Formula	Space group	Method	Enthalpy of mixing ΔH_mix from the Cmc21 end members Ba₂CdBi₂ and Ba₂CdAs₂ [meV atom⁻¹]
Ba₄Cd₂Bi₃As	No. 8	PBE0	6.993